DFT results

Rh2CuTi3 (Cmmm), on the lattice of Rh2CuAl3
functional: PET-OMat-S (machine-learned potential)
lowest ω_opt(Γ) (< 0 if imaginary): -87.41 cm⁻¹

Sr2FeO2F2 (I4/mmm)
functional: hybrid DFT (HSE06)
remark: doubtful
computed band gap: 1.95 eV

Mg3ZnO4 (P-43m)
functional: PBEsol on HSE06 bands+SOC
μ_n (directional avg., T = 300 K): 184.5 cm2/V·s

CdZn5S6 (Pmm2)
functional: hybrid DFT (HSE06)
computed band gap: 3.02 eV

layered hexagonal MgMoN2, +4.5% biaxial strain parallel to (10-10)
functional: r2SCAN+D3(BJ)
static dielectric constant: 17.2

PdAgO2 (C2/m)
functional: vdW-DF-cx
remark: doubtful: the gap is so narrow that the bands may be crossed or inverted
computed band gap: 0.13 eV

Na2AgPO4 (I-42m)
functional: v2-sregTM
conduction-band effective mass: 0.46 m_e

Lu2SSeH2 (P-3m1)
functional: WC
harmonic average of the effective mass of holes over crystal directions: 0.199 m_e